First-principles data

crystal	space group	system	theory	near-Fermi-level density of states (DOS, window half-width ≈ 0.2 eV) [states/eV per atom]
HfRhPtIn(100)	I-4m2	4.2 Å slab	v2-sregTM	0.430